Si, Pt_Si center by DD-RSH-CAM (remark: not converged with the cell's size; unreliable, as a larger cell changes the relaxation energy greatly) -> average phonon energy ⟨ħω⟩ for electron trapping at a defect of charge +1 34 meV
diamond-cubic Ge [Fd-3m], Au on Ge's site by DD-RSH-CAM (remark: an unsure finite-size correction; unreliable, as a larger cell changes the relaxation energy greatly; this method missed its lab check on levels) -> average phonon energy ⟨ħω⟩ for electron trapping at a defect of charge 0 22 meV
zinc blende Ge0.5Si0.5, Pd_Ge center by DD-RSH-CAM (remark: unreliable, as a larger cell changes the relaxation energy greatly) -> avg. phonon energy (h⁺ capture at q = -1) 33 meV
zinc blende BP, Fe_B center by r2SCAN with HSE06 band edges (remark: unreliable, as a larger cell changes the relaxation energy greatly; this method missed its lab check on levels) -> average phonon energy ⟨ħω⟩ for electron trapping at a defect of charge +1 50 meV
2H-WSe2 [P6_3/mmc, No. 194], La_W center by hybrid DFT (HSE06) (remark: the carriers may be the host's own; not converged with the cell's size; unreliable, as a larger cell changes the relaxation energy greatly; not checked against measurements) -> average phonon energy ⟨ħω⟩ for electron trapping at a defect of charge 0 19 meV